Calculated properties

| formula | space group | case | method | remark | result |
|---|---|---|---|---|---|
| Sn2GeSiO8 | Pm | +0.75% biaxial strain in the (001) plane | GGA-PBEsol | - | longest O bond length in the first coordination shell 2.281 Å; lattice strain perpendicular to the (001) planes -0.871 % |
| MoHfO5 | Pm | +3% uniaxial strain along [100] | GGA-PBE | - | longest O bond length in the first coordination shell 2.267 Å; ⟨ε_⊥⟩ -0.730 % |
| MnCa3O4 | C2/m | +1% biaxial strain in the (010) plane | GGA-PBEsol | - | longest O bond length in the first coordination shell 2.415 Å; lattice strain perpendicular to the (010) planes -0.674 % |
| GeSi2O6 | C222 | +1% biaxial strain in the (001) plane | LDA | - | longest O bond length in the first coordination shell 1.722 Å; lattice strain perpendicular to the (001) planes -1.268 % |
| Zr3HfO8 | Amm2 | +1% biaxial strain in the (010) plane | r²SCAN | - | longest O bond length in the first coordination shell 2.640 Å; lattice strain perpendicular to the (010) planes -0.762 % |
| M'-YTaO4 | P2/c | +1.5% biaxial strain in the (100) plane | GGA-PBEsol | - | longest O bond length in the first coordination shell 1.992 Å; lattice strain perpendicular to the (100) planes -1.020 % |
| hafnium titanate (HfTiO4) | Cm | +2% uniaxial strain along [010] | GGA-PBE | - | longest O bond length in the first coordination shell 2.358 Å; ⟨ε_⊥⟩ -0.520 % |
| NbTaO5 | Pmc2_1 | -1.5% uniaxial strain along [100] | GGA-PBEsol | - | longest O bond length in the first coordination shell 2.116 Å; ⟨ε_⊥⟩ 0.263 % |
| orthorhombic tridymite (silicon(IV) oxide) | C222_1 | +1% biaxial strain in the (001) plane | GGA-PBE | - | longest O bond length in the first coordination shell 1.637 Å; lattice strain perpendicular to the (001) planes -0.110 % |
| NbBiBa2O6 | Amm2 | at 2.5 GPa | r²SCAN | doubtful: the k-mesh, or the interpolation on it, may be too coarse | longest O bond length in the first coordination shell 2.236 Å; volume change -3.614 % |
| Na2Cs2Sb2O5 | Cm | +2% biaxial strain in the (010) plane | GGA-PBE | - | longest O bond length in the first coordination shell 2.113 Å; lattice strain perpendicular to the (010) planes -0.545 % |
| TaNb2TiO8 | Pm | +1.2% biaxial strain in the (010) plane | GGA-PBE | - | longest O bond length in the first coordination shell 2.222 Å; lattice strain perpendicular to the (010) planes -0.956 % |